First-principles data

HSE06-D3(BJ)//r2SCAN+rVV10 gives the etch step (*Si)GeCl3 + Cl(g) → *Si• + GeCl4(g) (Cl• breaking the last Ge-Si back bond, from the Ge side) on Si(111) covered by 1 ML H (one per top Si atom) (1.15 nm² cell) (remark: this method missed its lab check on barriers; semilocal DFT tends to lower or remove radicals' barriers; the saddle covers only a later part of the step; without the halogen atom's spin-orbit coupling) a relative energy of the transition state, with the separated reactants as zero of -0.45 eV. harmonic transition-state theory on optB88-vdW//rev-vdW-DF2 predicts that the bond-breaking step that turns adsorbed Ti(NH3)I4 into adsorbed Ti(NH3)I3 plus iodine adatom on N/Ti-terminated TiN(100) (remark: the same calculation in rev-vdW-DF2 missed its lab check on barriers) has a log10 k_fwd (s⁻¹) at 200 °C of 7.2, a log10 k_fwd (s⁻¹) at 300 °C of 8.1, a log10 k_fwd (s⁻¹) at 400 °C of 8.7 and a log10 of the reverse reaction rate per site in s⁻¹ at unit coverages and 300 °C of 9.8. PBEsol on rescaled r2SCAN geometries (VASP) predicts that interstitial C at the intrinsic stacking fault on (111) in Au (Fm-3m) (remark: not checked against measurements) has a minimum segregation energy over the fault sites (E_seg < 0 when bound) of -0.404 eV. r2SCAN+rVV10 predicts that a free-standing (010) film of 5 cation layers cut from non-polar orthorhombic (Pbcn) HfO2 (indexed on a 4.9 × 5.7 × 5.2 Å cell, bare) (remark: not checked against measurements) has a surface energy (mean of both faces) of 1.74 J/m^2, an E − E(bulk monoclinic P21/c) of 675.6 meV per cation, a total energy of the corresponding bulk phase relative to the bulk m-phase (P21/c) of 120.4 meV per cation and a magnitude of the vacuum potential step across the slab of 0.01 eV. RPBE predicts that Ir(111) with 25% of its top-layer atoms replaced by Si (remark: the added element's arrangement is assumed) has a work function Φ of 5.14 eV. optB88-vdW on rev-vdW-DF2 geometries gives an ordered monolayer of the silanetriol C6H8O3Si (O-H* + R-Si(OH)3 → O-Si(OH)2R* + H2O, R = phenyl) on α-cristobalite SiO2(101) slab with a single-silanol surface coverage of 4.9 per nm² (2.45 molecules per nm², 1 per cell) (remark: this kind of calculation missed its lab check; such changes were mostly too negative; the silanes aren't cross-linked) a WF shift vs. uncoated substrate (flat-band vacuum-level step) of 0.23 eV. harmonic transition-state theory on optB88-vdW//rev-vdW-DF2 gives *BN(CH3)2 → *N(CH3)2 + *B over Mo(110) (remark: the same calculation in rev-vdW-DF2 missed its lab check on barriers) a log10 k_fwd (s⁻¹) at 200 °C of -1.3, a log10 k_fwd (s⁻¹) at 300 °C of 1.2, a log10 k_fwd (s⁻¹) at 400 °C of 3.0 and a log10 of the reverse reaction rate per site in s⁻¹ at unit coverages and 300 °C of 5.2. rev-vdW-DF2//r2SCAN+rVV10 gives the reaction SiH4(g) → SiH3* + H* (dissociative adsorption) at the two atoms of one dimer (bare Ge and bare Ge) on H/Ge(001)-(2×1), H-covered everywhere but the reaction site (2.56 nm² cell) (remark: r2SCAN+rVV10 missed its lab check on barriers) an activation barrier relative to the adsorbed state of 0.67 eV, a ΔE‡ measured from the infinitely separated reactants of 0.38 eV, an energy barrier of the reverse step of 1.68 eV and an overall barrier height, largest energy difference between any state and a later, higher one of 0.67 eV.